Relaxed structures from a DFT study of C substituting for Si at the coincidence interface of Si-terminated NiSi2(111) with Si-terminated 3C-SiC(111)

They can include metastable forms and reference structures, such as a clean host or a free molecule. Learned potentials proposed many of the starting structures, and made any amorphous part.

A slab (C53Ni36Si123, net moment 1 μB), relaxed in r2SCAN with the first 53 atoms held:
212
Lattice="11.424 0 0 -5.712 9.8935 0 0 0 33.66" pbc="T T F"
Si -5.708 9.89 13.763
Si 3.042 0.821 14.028
Si 6.178 1.5 14.024
Si 9.194 2.215 14.028
Si 0.776 2.957 14.002
Si 3.931 3.791 14.024
Si 7.038 4.592 14.024
Si 4.911 6.846 14.028
Si -3.531 7.741 14.002
Si 2.766 9.078 14.002
Si -1.379 5.365 14.056
Si 1.758 6.009 14.056
Si -0.368 8.403 14.056
C 9.785 0.465 14.499
C 1.231 1.185 14.499
C 6.131 8.232 14.499
C -1.005 3.548 14.603
C 2.133 4.172 14.607
C -3.157 5.958 14.607
C 0.004 6.592 14.64
C 3.144 7.24 14.603
C -2.128 8.987 14.603
C 1.035 9.646 14.607
C 4.431 2.074 14.676
C 7.415 2.792 14.676
C 5.301 5.017 14.676
Si 5.716 3.294 16.214
Si -5.708 9.89 16.165
Si -1.512 3.404 16.433
Si 1.989 3.573 16.428
Si -3.604 6.382 16.428
Si 3.522 6.873 16.433
Si -1.999 9.499 16.433
Si 1.626 9.821 16.428
Si 0.004 6.592 16.542
Ni 3.898 2.085 16.847
Ni 7.672 2.324 16.847
Ni 5.577 5.473 16.847
Ni 0.246 2.234 17.307
Ni -3.891 8.561 17.307
Ni 3.656 8.981 17.307
Ni -1.802 5.4 17.468
Ni 1.938 5.625 17.468
Ni -0.126 8.751 17.468
Si 2.005 0.93 17.752
Si 5.745 1.109 17.826
Si 9.618 1.262 17.752
Si 3.809 4.361 17.826
Si 7.593 4.412 17.826
Si 5.524 7.69 17.752
Si 0.129 4.414 18.026
Si -1.945 7.572 18.026
Si 1.827 7.79 18.026
Si 0.005 0.001 6.499
Si 3.084 0.756 6.508
Si 6.156 1.518 6.526
Si 9.226 2.284 6.509
Si 0.883 3.054 6.503
Si 3.957 3.802 6.523
Si 7.038 4.558 6.527
Si -1.316 5.332 6.507
Si 1.752 6.083 6.507
Si 4.836 6.839 6.505
Si -3.506 7.598 6.503
Si -0.429 8.365 6.507
Si 2.635 9.125 6.503
C 9.665 0.5 7.076
C 1.323 1.275 7.075
C 4.395 2.024 7.106
C 7.472 2.783 7.111
C -0.879 3.555 7.081
C 2.199 4.315 7.103
C 5.28 5.068 7.106
C -3.07 5.829 7.104
C 0.001 6.592 7.101
C 3.074 7.345 7.081
C 6.158 8.114 7.072
C -2.188 8.87 7.08
C 0.881 9.631 7.102
Si 9.664 0.496 8.978
Si 1.319 1.276 8.977
Si 4.394 2.026 9.011
Si 7.473 2.783 9.014
Si -0.883 3.556 8.985
Si 2.194 4.315 9.006
Si 5.28 5.071 9.011
Si -3.066 5.834 9.008
Si 0.003 6.591 9.006
Si 3.075 7.341 8.984
Si 6.163 8.114 8.976
Si -2.183 8.875 8.984
Si 0.882 9.627 9.007
C 4.839 0.248 9.614
C 7.911 0.999 9.61
C -0.452 1.782 9.562
C 2.631 2.542 9.609
C 5.715 3.293 9.624
C 8.791 4.058 9.616
C 0.433 4.819 9.616
C 3.518 5.576 9.615
C 6.605 6.344 9.608
C -1.747 7.106 9.616
C 1.325 7.849 9.615
C 4.396 8.602 9.561
C -3.934 9.392 9.56
Si -0.465 1.776 11.446
Si 4.409 8.594 11.445
Si -3.933 9.407 11.445
Si 4.838 0.254 11.516
Si 7.915 0.986 11.508
Si 2.618 2.545 11.507
Si 5.716 3.294 11.522
Si 8.787 4.053 11.517
Si 0.421 4.815 11.52
Si 3.523 5.575 11.516
Si 6.615 6.352 11.507
Si -1.744 7.12 11.52
Si 1.335 7.841 11.52
C -5.708 9.89 11.931
C 3.082 0.79 12.111
C 6.154 1.511 12.128
C 9.202 2.265 12.111
C 0.831 3.031 12.099
C 3.953 3.806 12.128
C 7.04 4.565 12.128
C -1.336 5.341 12.145
C 1.758 6.057 12.145
C 4.864 6.827 12.111
C -3.494 7.657 12.099
C -0.41 8.378 12.145
C 2.674 9.089 12.1
Si 3.834 2.168 19.273
Si 7.632 2.232 19.266
Si 5.678 5.486 19.272
Si 0.048 2.203 19.524
Si -3.825 8.745 19.527
Si 3.781 8.822 19.524
Si -1.879 5.473 19.665
Si 1.913 5.525 19.666
Si -0.033 8.785 19.666
Ni 1.976 1.079 20.194
Ni 5.749 1.166 20.19
Ni 9.498 1.165 20.175
Ni 3.846 4.337 20.197
Ni 7.545 4.393 20.196
Ni 5.658 7.634 20.204
Ni 0.028 4.366 20.393
Ni -1.944 7.682 20.404
Ni 1.912 7.73 20.394
Si 5.709 9.891 20.92
Si 3.845 0.024 21.03
Si 7.629 0.054 21.032
Si 1.949 3.256 21.039
Si 9.486 3.307 21.02
Si 3.804 6.553 21.044
Si 7.561 6.573 21.039
Si 5.709 3.299 21.069
Si 0 6.592 21.096
Si 1.939 1.095 22.549
Si 9.507 1.109 22.53
Si 5.732 1.144 22.56
Si 3.833 4.362 22.573
Si 7.576 4.389 22.566
Si 5.703 7.654 22.558
Si 0.008 4.375 22.672
Si -1.912 7.697 22.685
Si 1.91 7.699 22.677
Ni 5.709 9.88 23.24
Ni 3.847 0.039 23.337
Ni 9.484 3.285 23.328
Ni 7.626 0.021 23.357
Ni 1.929 3.271 23.371
Ni 5.71 3.302 23.428
Ni 0.007 6.588 23.384
Ni 3.811 6.555 23.364
Ni 7.597 6.574 23.378
Si -0.013 2.17 24.105
Si -1.888 5.482 24.134
Si -3.784 8.81 24.084
Si 3.82 8.778 24.144
Si 3.817 2.194 24.223
Si 7.606 2.196 24.182
Si 1.884 5.479 24.176
Si 5.721 5.499 24.204
Si -0.005 8.79 24.157
Si 7.583 0.018 25.725
Si 9.492 3.237 25.698
Si 1.903 3.286 25.739
Si 3.762 6.574 25.719
Si 5.662 9.867 25.677
Si 3.801 0.025 25.774
Si 5.707 3.361 25.796
Si -3.698 6.574 25.778
Si -0.073 6.604 25.799
Ni -3.859 8.848 26.307
Ni -0.018 2.172 26.368
Ni -1.9 5.378 26.362
Ni 1.887 5.472 26.432
Ni 0.003 8.83 26.378
Ni 3.73 8.775 26.424
Ni 7.583 2.188 26.467
Ni 3.813 2.272 26.497
Ni 5.718 5.569 26.486
C 6.539 7.421 26.954
Si 1.91 1.084 27.128
Si 9.504 1.075 27.126
Si -0.016 4.37 27.107
Si 1.803 7.683 27.121
Si 5.679 1.074 27.172
Si 7.656 4.38 27.175
Si 3.809 4.471 27.207
Si 5.031 7.434 27.923

A slab (C53Ni36Si123, net moment 1 μB), relaxed in r2SCAN with the first 53 atoms held:
212
Lattice="11.424 0 0 -5.712 9.8935 0 0 0 33.66" pbc="T T F"
Si -5.708 9.89 13.763
Si 3.042 0.821 14.028
Si 6.178 1.5 14.024
Si 9.194 2.215 14.028
Si 0.776 2.957 14.002
Si 3.931 3.791 14.024
Si 7.038 4.592 14.024
Si 4.911 6.846 14.028
Si -3.531 7.741 14.002
Si 2.766 9.078 14.002
Si -1.379 5.365 14.056
Si 1.758 6.009 14.056
Si -0.368 8.403 14.056
C 9.785 0.465 14.499
C 1.231 1.185 14.499
C 6.131 8.232 14.499
C -1.005 3.548 14.603
C 2.133 4.172 14.607
C -3.157 5.958 14.607
C 0.004 6.592 14.64
C 3.144 7.24 14.603
C -2.128 8.987 14.603
C 1.035 9.646 14.607
C 4.431 2.074 14.676
C 7.415 2.792 14.676
C 5.301 5.017 14.676
Si 5.716 3.294 16.214
Si -5.708 9.89 16.165
Si -1.512 3.404 16.433
Si 1.989 3.573 16.428
Si -3.604 6.382 16.428
Si 3.522 6.873 16.433
Si -1.999 9.499 16.433
Si 1.626 9.821 16.428
Si 0.004 6.592 16.542
Ni 3.898 2.085 16.847
Ni 7.672 2.324 16.847
Ni 5.577 5.473 16.847
Ni 0.246 2.234 17.307
Ni -3.891 8.561 17.307
Ni 3.656 8.981 17.307
Ni -1.802 5.4 17.468
Ni 1.938 5.625 17.468
Ni -0.126 8.751 17.468
Si 2.005 0.93 17.752
Si 5.745 1.109 17.826
Si 9.618 1.262 17.752
Si 3.809 4.361 17.826
Si 7.593 4.412 17.826
Si 5.524 7.69 17.752
Si 0.129 4.414 18.026
Si -1.945 7.572 18.026
Si 1.827 7.79 18.026
Si 0.005 0.001 6.5
Si 3.084 0.756 6.509
Si 6.156 1.518 6.527
Si 9.226 2.284 6.51
Si 0.883 3.054 6.504
Si 3.957 3.802 6.524
Si 7.038 4.558 6.528
Si -1.316 5.332 6.508
Si 1.752 6.083 6.508
Si 4.836 6.839 6.506
Si -3.506 7.597 6.504
Si -0.429 8.365 6.508
Si 2.635 9.124 6.504
C 9.665 0.5 7.077
C 1.322 1.275 7.076
C 4.395 2.024 7.108
C 7.472 2.783 7.113
C -0.879 3.555 7.082
C 2.199 4.315 7.104
C 5.28 5.068 7.107
C -3.07 5.828 7.105
C 0.001 6.592 7.103
C 3.073 7.345 7.082
C 6.158 8.114 7.073
C -2.188 8.869 7.082
C 0.881 9.631 7.103
Si 9.664 0.496 8.979
Si 1.319 1.276 8.977
Si 4.394 2.026 9.012
Si 7.473 2.783 9.015
Si -0.883 3.556 8.986
Si 2.194 4.315 9.007
Si 5.28 5.071 9.011
Si -3.066 5.833 9.008
Si 0.003 6.591 9.006
Si 3.075 7.341 8.985
Si 6.163 8.114 8.976
Si -2.183 8.875 8.985
Si 0.882 9.627 9.007
C 4.839 0.248 9.614
C 7.911 0.998 9.611
C -0.452 1.782 9.562
C 2.631 2.542 9.61
C 5.715 3.293 9.624
C 8.791 4.057 9.616
C 0.432 4.819 9.616
C 3.518 5.576 9.615
C 6.605 6.344 9.609
C -1.747 7.106 9.617
C 1.324 7.849 9.616
C 4.396 8.602 9.562
C -3.934 9.392 9.561
Si -0.465 1.776 11.446
Si 4.409 8.594 11.446
Si -3.933 9.406 11.445
Si 4.837 0.254 11.516
Si 7.915 0.986 11.508
Si 2.618 2.545 11.508
Si 5.716 3.294 11.522
Si 8.787 4.053 11.517
Si 0.421 4.815 11.52
Si 3.523 5.575 11.517
Si 6.615 6.352 11.507
Si -1.744 7.12 11.52
Si 1.335 7.841 11.52
C -5.708 9.89 11.932
C 3.082 0.79 12.111
C 6.154 1.511 12.129
C 9.202 2.265 12.112
C 0.831 3.031 12.1
C 3.953 3.806 12.129
C 7.04 4.565 12.128
C -1.336 5.341 12.145
C 1.758 6.057 12.145
C 4.864 6.827 12.111
C -3.494 7.657 12.1
C -0.41 8.378 12.145
C 2.674 9.089 12.1
Si 3.835 2.167 19.265
Si 7.634 2.231 19.266
Si 5.687 5.484 19.267
Si 0.051 2.203 19.524
Si -3.819 8.742 19.525
Si 3.781 8.826 19.525
Si -1.869 5.468 19.666
Si 1.919 5.525 19.664
Si -0.029 8.782 19.665
Ni 1.982 1.075 20.193
Ni 5.744 1.162 20.186
Ni 9.497 1.173 20.193
Ni 3.854 4.335 20.188
Ni 7.559 4.39 20.203
Ni 5.662 7.628 20.193
Ni 0.038 4.368 20.399
Ni -1.935 7.677 20.399
Ni 1.911 7.729 20.397
Si 5.71 9.887 20.907
Si 3.845 0.015 21.031
Si 7.623 0.057 21.027
Si 1.957 3.257 21.029
Si 9.498 3.315 21.043
Si 3.806 6.553 21.032
Si 7.565 6.574 21.041
Si 5.72 3.298 21.056
Si 0.001 6.59 21.108
Si 1.945 1.099 22.537
Si 5.734 1.142 22.548
Si 9.499 1.127 22.541
Si 3.852 4.366 22.549
Si 5.702 7.654 22.542
Si 7.596 4.392 22.572
Si 0.02 4.382 22.679
Si -1.908 7.696 22.679
Si 1.909 7.699 22.673
Ni 5.708 9.887 23.221
Ni 3.846 0.026 23.357
Ni 7.613 0.03 23.36
Ni 1.95 3.281 23.363
Ni 5.729 3.302 23.419
Ni 9.511 3.304 23.379
Ni 0.001 6.59 23.414
Ni 3.816 6.556 23.357
Ni 7.599 6.591 23.384
Si 0.015 2.178 24.089
Si -3.812 8.82 24.089
Si 3.802 8.782 24.08
Si 3.841 2.205 24.164
Si 7.626 2.204 24.185
Si -1.919 5.496 24.171
Si 1.91 5.474 24.16
Si 5.714 5.495 24.186
Si 0.011 8.802 24.158
Si 5.638 9.851 25.601
Si 7.587 0.016 25.736
Si 3.796 0.054 25.721
Si 1.946 3.229 25.729
Si 3.805 6.549 25.737
Si -1.857 3.272 25.759
Si 5.719 3.298 25.783
Si -0.008 6.581 25.775
Si -3.81 6.657 25.76
Ni 0.137 2.074 26.359
Ni 1.899 5.446 26.432
Ni -1.912 5.498 26.448
Ni -0.025 8.798 26.431
Ni 3.758 8.758 26.351
Ni -3.84 9 26.357
Ni 3.784 2.172 26.462
Ni 7.649 2.199 26.472
Ni 5.731 5.522 26.473
C 2.035 1.18 26.621
Si 9.578 1.062 27.122
Si 0.013 4.319 27.138
Si 1.889 7.672 27.103
Si -1.959 7.751 27.137
Si 5.718 7.763 27.123
Si 5.718 1.099 27.186
Si 3.818 4.387 27.188
Si 7.62 4.397 27.155

A slab (C53Ni36Si123, net moment 1 μB), relaxed in r2SCAN with the first 53 atoms held:
212
Lattice="11.424 0 0 -5.712 9.8935 0 0 0 33.66" pbc="T T F"
Si -5.708 9.89 13.763
Si 3.042 0.821 14.028
Si 6.178 1.5 14.024
Si 9.194 2.215 14.028
Si 0.776 2.957 14.002
Si 3.931 3.791 14.024
Si 7.038 4.592 14.024
Si 4.911 6.846 14.028
Si -3.531 7.741 14.002
Si 2.766 9.078 14.002
Si -1.379 5.365 14.056
Si 1.758 6.009 14.056
Si -0.368 8.403 14.056
C 9.785 0.465 14.499
C 1.231 1.185 14.499
C 6.131 8.232 14.499
C -1.005 3.548 14.603
C 2.133 4.172 14.607
C -3.157 5.958 14.607
C 0.004 6.592 14.64
C 3.144 7.24 14.603
C -2.128 8.987 14.603
C 1.035 9.646 14.607
C 4.431 2.074 14.676
C 7.415 2.792 14.676
C 5.301 5.017 14.676
Si 5.716 3.294 16.214
Si -5.708 9.89 16.165
Si -1.512 3.404 16.433
Si 1.989 3.573 16.428
Si -3.604 6.382 16.428
Si 3.522 6.873 16.433
Si -1.999 9.499 16.433
Si 1.626 9.821 16.428
Si 0.004 6.592 16.542
Ni 3.898 2.085 16.847
Ni 7.672 2.324 16.847
Ni 5.577 5.473 16.847
Ni 0.246 2.234 17.307
Ni -3.891 8.561 17.307
Ni 3.656 8.981 17.307
Ni -1.802 5.4 17.468
Ni 1.938 5.625 17.468
Ni -0.126 8.751 17.468
Si 2.005 0.93 17.752
Si 5.745 1.109 17.826
Si 9.618 1.262 17.752
Si 3.809 4.361 17.826
Si 7.593 4.412 17.826
Si 5.524 7.69 17.752
Si 0.129 4.414 18.026
Si -1.945 7.572 18.026
Si 1.827 7.79 18.026
Si 0.005 0.001 6.5
Si 3.084 0.756 6.508
Si 6.156 1.518 6.527
Si 9.226 2.284 6.51
Si 0.883 3.054 6.504
Si 3.957 3.802 6.524
Si 7.038 4.558 6.528
Si -1.316 5.332 6.508
Si 1.752 6.083 6.508
Si 4.836 6.839 6.506
Si -3.506 7.597 6.504
Si -0.429 8.365 6.508
Si 2.635 9.125 6.504
C 9.665 0.5 7.077
C 1.322 1.275 7.076
C 4.395 2.024 7.107
C 7.472 2.783 7.112
C -0.879 3.555 7.082
C 2.199 4.315 7.104
C 5.28 5.068 7.107
C -3.07 5.828 7.105
C 0.001 6.592 7.103
C 3.074 7.345 7.082
C 6.158 8.114 7.073
C -2.188 8.869 7.082
C 0.881 9.631 7.103
Si 9.664 0.496 8.978
Si 1.319 1.276 8.977
Si 4.394 2.026 9.012
Si 7.473 2.783 9.014
Si -0.883 3.556 8.985
Si 2.194 4.315 9.007
Si 5.28 5.071 9.011
Si -3.066 5.834 9.008
Si 0.003 6.591 9.006
Si 3.075 7.341 8.985
Si 6.163 8.114 8.976
Si -2.183 8.875 8.985
Si 0.882 9.627 9.007
C 4.839 0.248 9.614
C 7.911 0.999 9.61
C -0.452 1.783 9.562
C 2.631 2.542 9.609
C 5.715 3.293 9.624
C 8.791 4.057 9.616
C 0.433 4.819 9.616
C 3.518 5.576 9.615
C 6.605 6.344 9.609
C -1.747 7.106 9.617
C 1.325 7.849 9.616
C 4.396 8.602 9.562
C -3.934 9.392 9.561
Si -0.465 1.776 11.446
Si 4.409 8.594 11.446
Si -3.933 9.406 11.445
Si 4.837 0.254 11.516
Si 7.915 0.986 11.508
Si 2.618 2.545 11.508
Si 5.716 3.294 11.522
Si 8.787 4.053 11.517
Si 0.421 4.815 11.52
Si 3.523 5.575 11.517
Si 6.615 6.352 11.507
Si -1.744 7.12 11.52
Si 1.335 7.841 11.52
C -5.708 9.89 11.932
C 3.082 0.79 12.111
C 6.154 1.511 12.128
C 9.202 2.265 12.112
C 0.831 3.031 12.1
C 3.953 3.806 12.129
C 7.04 4.565 12.128
C -1.336 5.341 12.145
C 1.758 6.057 12.145
C 4.864 6.827 12.111
C -3.494 7.657 12.1
C -0.41 8.378 12.145
C 2.675 9.089 12.1
Si 3.835 2.168 19.267
Si 7.638 2.224 19.267
Si 5.68 5.486 19.267
Si 0.054 2.204 19.527
Si -3.825 8.747 19.525
Si 3.781 8.835 19.526
Si -1.877 5.467 19.663
Si 1.914 5.53 19.665
Si -0.032 8.782 19.663
Ni 1.983 1.079 20.2
Ni 5.745 1.158 20.188
Ni 9.506 1.174 20.218
Ni 3.846 4.337 20.19
Ni 7.549 4.382 20.185
Ni 5.655 7.635 20.192
Ni 0.032 4.373 20.399
Ni -1.943 7.676 20.391
Ni 1.909 7.736 20.395
Si -5.706 9.889 20.931
Si 3.844 0.014 21.032
Si 7.627 0.06 21.038
Si 1.948 3.259 21.033
Si 5.71 3.294 21.049
Si 9.491 3.321 21.046
Si 3.801 6.558 21.032
Si 7.555 6.566 21.016
Si -0.001 6.596 21.103
Si 5.733 1.137 22.549
Si 7.578 4.377 22.544
Si 5.694 7.662 22.54
Si 1.947 1.102 22.552
Si 9.514 1.132 22.571
Si 3.834 4.365 22.551
Si 0.012 4.391 22.679
Si -1.915 7.692 22.663
Si 1.916 7.713 22.672
Ni 7.582 6.565 23.338
Ni -5.692 9.885 23.266
Ni 3.845 0.018 23.358
Ni 7.622 0.037 23.376
Ni 1.933 3.286 23.365
Ni 5.713 3.293 23.407
Ni 9.494 3.327 23.38
Ni 0.003 6.605 23.411
Ni 3.81 6.562 23.357
Si -0.003 2.191 24.105
Si -3.793 8.782 24.091
Si 0.025 8.817 24.145
Si 3.825 8.794 24.1
Si 3.813 2.196 24.18
Si 7.616 2.215 24.187
Si -1.925 5.516 24.152
Si 1.904 5.482 24.159
Si 5.688 5.478 24.169
Si 1.906 3.296 25.743
Si 7.536 6.539 25.682
Si 3.783 6.585 25.735
Si -5.642 9.86 25.691
Si -1.868 9.87 25.723
Si 7.609 0.017 25.755
Si 5.702 3.279 25.768
Si -1.917 3.368 25.762
Si -0.049 6.647 25.758
Ni -0.001 2.189 26.378
Ni 1.865 5.503 26.432
Ni -1.945 5.671 26.426
Ni -3.648 8.676 26.358
Ni -0.038 8.785 26.431
Ni 3.846 8.798 26.374
Ni 3.796 2.178 26.461
Ni 7.629 2.226 26.474
Ni 5.651 5.468 26.453
C -1.78 7.756 26.631
Si 1.91 1.03 27.126
Si 9.535 1.096 27.095
Si -0.048 4.424 27.14
Si 1.913 7.709 27.139
Si 5.762 7.69 27.126
Si 5.712 1.099 27.188
Si 3.768 4.383 27.152
Si 7.611 4.448 27.186

A slab (C53Ni36Si123, net moment 1 μB), relaxed in r2SCAN with the first 53 atoms held:
212
Lattice="11.424 0 0 -5.712 9.8935 0 0 0 33.66" pbc="T T F"
Si -5.708 9.89 13.763
Si 3.042 0.821 14.028
Si 6.178 1.5 14.024
Si 9.194 2.215 14.028
Si 0.776 2.957 14.002
Si 3.931 3.791 14.024
Si 7.038 4.592 14.024
Si 4.911 6.846 14.028
Si -3.531 7.741 14.002
Si 2.766 9.078 14.002
Si -1.379 5.365 14.056
Si 1.758 6.009 14.056
Si -0.368 8.403 14.056
C 9.785 0.465 14.499
C 1.231 1.185 14.499
C 6.131 8.232 14.499
C -1.005 3.548 14.603
C 2.133 4.172 14.607
C -3.157 5.958 14.607
C 0.004 6.592 14.64
C 3.144 7.24 14.603
C -2.128 8.987 14.603
C 1.035 9.646 14.607
C 4.431 2.074 14.676
C 7.415 2.792 14.676
C 5.301 5.017 14.676
Si 5.716 3.294 16.214
Si -5.708 9.89 16.165
Si -1.512 3.404 16.433
Si 1.989 3.573 16.428
Si -3.604 6.382 16.428
Si 3.522 6.873 16.433
Si -1.999 9.499 16.433
Si 1.626 9.821 16.428
Si 0.004 6.592 16.542
Ni 3.898 2.085 16.847
Ni 7.672 2.324 16.847
Ni 5.577 5.473 16.847
Ni 0.246 2.234 17.307
Ni -3.891 8.561 17.307
Ni 3.656 8.981 17.307
Ni -1.802 5.4 17.468
Ni 1.938 5.625 17.468
Ni -0.126 8.751 17.468
Si 2.005 0.93 17.752
Si 5.745 1.109 17.826
Si 9.618 1.262 17.752
Si 3.809 4.361 17.826
Si 7.593 4.412 17.826
Si 5.524 7.69 17.752
Si 0.129 4.414 18.026
Si -1.945 7.572 18.026
Si 1.827 7.79 18.026
Si 0.005 0.001 6.499
Si 3.084 0.756 6.508
Si 6.155 1.518 6.526
Si 9.226 2.284 6.509
Si 0.883 3.054 6.503
Si 3.957 3.802 6.523
Si 7.037 4.558 6.527
Si -1.316 5.332 6.507
Si 1.752 6.083 6.508
Si 4.836 6.839 6.505
Si -3.506 7.598 6.503
Si -0.429 8.365 6.508
Si 2.635 9.125 6.503
C 9.665 0.5 7.076
C 1.322 1.275 7.075
C 4.395 2.024 7.107
C 7.472 2.783 7.111
C -0.88 3.555 7.081
C 2.199 4.315 7.103
C 5.279 5.068 7.106
C -3.071 5.829 7.104
C 0.001 6.592 7.101
C 3.073 7.345 7.081
C 6.158 8.115 7.072
C -2.188 8.87 7.08
C 0.881 9.632 7.102
Si 9.664 0.496 8.978
Si 1.319 1.276 8.977
Si 4.394 2.026 9.011
Si 7.473 2.783 9.014
Si -0.883 3.556 8.985
Si 2.194 4.315 9.007
Si 5.28 5.071 9.011
Si -3.066 5.834 9.008
Si 0.003 6.591 9.006
Si 3.075 7.341 8.984
Si 6.163 8.114 8.976
Si -2.184 8.875 8.984
Si 0.881 9.627 9.007
C 4.839 0.248 9.614
C 7.911 0.999 9.61
C -0.452 1.783 9.561
C 2.631 2.542 9.609
C 5.715 3.294 9.624
C 8.791 4.058 9.616
C 0.432 4.819 9.615
C 3.518 5.576 9.615
C 6.605 6.344 9.608
C -1.747 7.107 9.616
C 1.324 7.849 9.615
C 4.395 8.602 9.561
C -3.934 9.392 9.56
Si -0.465 1.776 11.446
Si 4.409 8.594 11.445
Si -3.933 9.407 11.445
Si 4.837 0.254 11.516
Si 7.914 0.986 11.508
Si 2.618 2.545 11.508
Si 5.715 3.294 11.522
Si 8.787 4.053 11.517
Si 0.42 4.815 11.52
Si 3.523 5.575 11.517
Si 6.615 6.352 11.507
Si -1.744 7.12 11.52
Si 1.334 7.841 11.52
C -5.708 9.89 11.931
C 3.082 0.79 12.111
C 6.154 1.511 12.128
C 9.201 2.265 12.111
C 0.831 3.031 12.099
C 3.953 3.806 12.128
C 7.04 4.565 12.128
C -1.337 5.341 12.145
C 1.758 6.057 12.145
C 4.864 6.828 12.111
C -3.494 7.657 12.099
C -0.41 8.378 12.145
C 2.674 9.089 12.099
Si 3.84 2.166 19.264
Si 7.635 2.247 19.257
Si 5.681 5.486 19.267
Si 0.046 2.205 19.525
Si -3.823 8.739 19.529
Si 3.777 8.822 19.528
Si -1.869 5.472 19.672
Si 1.916 5.519 19.672
Si -0.025 8.773 19.67
Ni 1.989 1.081 20.173
Ni 5.768 1.167 20.159
Ni 9.48 1.181 20.166
Ni 3.853 4.327 20.19
Ni 7.552 4.41 20.2
Ni 5.659 7.62 20.192
Ni 0.033 4.362 20.409
Ni -1.942 7.676 20.416
Ni 1.914 7.717 20.415
Si 11.411 0.003 20.859
Si 3.864 0.033 20.995
Si 7.632 0.049 21.036
Si 1.954 3.253 21.038
Si 9.481 3.315 21.038
Si 5.726 3.297 21.056
Si 3.811 6.543 21.053
Si -0.002 6.584 21.126
Si 7.557 6.585 21.086
Si 1.929 1.091 22.536
Si 5.76 1.146 22.518
Si 9.485 1.126 22.544
Si 3.843 4.349 22.56
Si 7.579 4.425 22.576
Si 5.67 7.675 22.573
Si 0.006 4.34 22.706
Si -1.918 7.7 22.71
Si 1.942 7.693 22.714
Ni 11.378 0.014 23.094
Ni 3.903 0.044 23.271
Ni 9.466 3.318 23.349
Ni 7.609 0.007 23.364
Ni 1.946 3.263 23.359
Ni 5.731 3.296 23.406
Ni 3.823 6.527 23.378
Ni 0 6.567 23.422
Ni 7.58 6.627 23.459
Si -3.891 8.901 23.972
Si -0.016 2.099 24.152
Si 3.832 2.187 24.189
Si 7.617 2.171 24.186
Si 1.908 5.447 24.166
Si -1.935 5.495 24.196
Si 5.715 5.473 24.237
Si 0.01 8.775 24.16
Si 3.893 8.818 24.182
C -3.598 9.506 25.65
Si 3.921 0.049 25.664
Si 1.92 3.24 25.726
Si 9.492 3.252 25.72
Si 3.812 6.509 25.747
Si 1.888 9.835 25.744
Si 5.721 3.225 25.768
Si -0.023 6.533 25.776
Si 7.565 6.526 25.879
Ni -0.027 2.243 26.397
Ni 1.891 5.44 26.44
Ni 3.754 8.679 26.436
Ni 7.637 2.113 26.46
Ni 3.826 2.162 26.494
Ni -1.916 5.434 26.47
Ni 5.673 5.388 26.526
Ni -0.035 8.727 26.462
Si 1.755 0.928 26.897
Si 9.638 0.977 26.951
Si -0.013 4.352 27.149
Si 1.884 7.633 27.139
Ni -3.86 8.434 27.15
Si 5.721 1.049 27.221
Si 3.766 4.331 27.191
Si 7.612 4.3 27.187
Si 5.556 7.572 27.271
Si -1.838 7.557 27.36
